Formula  Symmetry  Case  Method  Remark  Result
triclinic Sn3Sb6Te7Se5  P1, no. 1  -  DFT-LDA  doubtful: the gap is so narrow that the bands may be inverted  directional harmonic mean hole mass ⟨1/mh*⟩⁻¹ 0.235 mₑ
Cs2InBr3Cl2  Cm  -  r2SCAN meta-GGA  doubtful: two programs disagree under PBEsol  directional harmonic mean hole mass ⟨1/mh*⟩⁻¹ 1.650 mₑ
orthorhombic Fr2Te3  Cmc21, no. 36  -  DFT (PBEsol)  doubtful  directional harmonic mean hole mass ⟨1/mh*⟩⁻¹ 0.531 mₑ
orthorhombic InGaSe2  Pmma, no. 51  freestanding sheet, 1-layer-thick film  DFT-LDA  doubtful  directional harmonic mean hole mass ⟨1/mh*⟩⁻¹ 4.002 mₑ
orthorhombic WSSe  Pnnm, no. 58  freestanding sheet, 2 monolayers  mTASK  -  directional harmonic mean hole mass ⟨1/mh*⟩⁻¹ 0.971 mₑ
orthorhombic Ba3SrO4  Amm2, no. 38  -  r2SCAN meta-GGA  -  directional harmonic mean hole mass ⟨1/mh*⟩⁻¹ 2.079 mₑ
orthorhombic Ba5SrZrO8  Immm, no. 71  -  DFT (PBEsol)  -  directional harmonic mean hole mass ⟨1/mh*⟩⁻¹ 0.930 mₑ; shear modulus (VRH average) 43.94 GPa; VRH Young's modulus 112.1 GPa; mixing enthalpy with respect to Fm-3m Sr6ZrO8 and Fm-3m Ba6ZrO8 10.04 meV atom⁻¹; ν_VRH 0.275; longitudinal sound velocity vl (polycrystalline) 5.043 km/s
hexagonal plumbous oxide  P63mc, no. 186  freestanding sheet, 1-layer-thick film  r2SCAN meta-GGA  -  directional harmonic mean hole mass ⟨1/mh*⟩⁻¹ 1.613 mₑ
monoclinic RbTlIn2Cl4  P2/m, no. 10  -  mBEEF  doubtful  directional harmonic mean hole mass ⟨1/mh*⟩⁻¹ 0.543 mₑ
cubic Fr2ScAgCl6  Fm-3m, no. 225  -  r2SCAN meta-GGA  -  directional harmonic mean hole mass ⟨1/mh*⟩⁻¹ 0.973 mₑ; shear modulus (VRH average) 11.47 GPa; VRH Young's modulus 30.55 GPa; c11 43.38 GPa; c12 23.82 GPa; c44 12.75 GPa
orthorhombic Fr2TeS2  Cmc21, no. 36  -  DFT (PBEsol)  doubtful  directional harmonic mean hole mass ⟨1/mh*⟩⁻¹ 2.104 mₑ
monoclinic MgCd5Hg2Se8  Cm, no. 8  -  r2SCAN meta-GGA  -  directional harmonic mean hole mass ⟨1/mh*⟩⁻¹ 0.182 mₑ; mixing enthalpy with respect to R3m Cd3HgSe4 and R3m Mg3HgSe4 0.699 meV atom⁻¹
cubic Al4PN3  Pm-3m, no. 221  -  r2SCAN meta-GGA  -  directional harmonic mean hole mass ⟨1/mh*⟩⁻¹ 0.437 mₑ
monoclinic In5GaTeSe5  Cm, no. 8  freestanding sheet, 1-layer-thick film  rVV10  -  directional harmonic mean hole mass ⟨1/mh*⟩⁻¹ 0.276 mₑ
Li2ZnSiSeSTe2  P1  -  HSE06 hybrid DFT  doubtful  directional harmonic mean hole mass ⟨1/mh*⟩⁻¹ 0.829 mₑ
CaAgTeF  P4/nmm  -  SOGGA  doubtful  directional harmonic mean hole mass ⟨1/mh*⟩⁻¹ 0.397 mₑ
rhombohedral HfSeH2  R-3m, no. 166  -  DFT-LDA  -  directional harmonic mean hole mass ⟨1/mh*⟩⁻¹ 1.244 mₑ
orthorhombic Sc4MoWO12  Amm2, no. 38  -  MGGAC  doubtful  directional harmonic mean hole mass ⟨1/mh*⟩⁻¹ 1.939 mₑ
orthorhombic CsRbLi2Cd2Te4  C222, no. 21  -  DFT-LDA  -  directional harmonic mean hole mass ⟨1/mh*⟩⁻¹ 0.340 mₑ; mixing enthalpy with respect to I-4m2 CsLiCdTe2 and I-4m2 RbLiCdTe2 1.465 meV atom⁻¹
AlGe2Sb  I-42d  -  r2SCAN meta-GGA  -  directional harmonic mean hole mass ⟨1/mh*⟩⁻¹ 0.089 mₑ; shear modulus (VRH average) 38.05 GPa; VRH Young's modulus 93.89 GPa; c11 94.10 GPa; c12 42.10 GPa; c13 39.99 GPa
triclinic KInIBr2  P1, no. 1  -  r2SCAN meta-GGA  -  directional harmonic mean hole mass ⟨1/mh*⟩⁻¹ 0.690 mₑ; mixing enthalpy with respect to R3 KInI3 and R3 KInBr3 3.579 meV atom⁻¹
monoclinic In2Al5GaTe2Se2S4  Cm, no. 8  -  DFT-LDA  doubtful: the gap is so narrow that the bands may be inverted  directional harmonic mean hole mass ⟨1/mh*⟩⁻¹ 0.322 mₑ
BaSr3O3  R3m  -  N12  -  directional harmonic mean hole mass ⟨1/mh*⟩⁻¹ 1.202 mₑ; shear modulus (VRH average) 13.16 GPa; VRH Young's modulus 35.68 GPa; max. Γ phonon freq. (computed cell) 352.1 cm⁻¹; mixing enthalpy with respect to P-43m Ba4O3 and P-43m Sr4O3 8.058 meV atom⁻¹; ν_VRH 0.355
NaLi3C4N4  Pm  -  DFT (PBEsol)  doubtful  directional harmonic mean hole mass ⟨1/mh*⟩⁻¹ 5.787 mₑ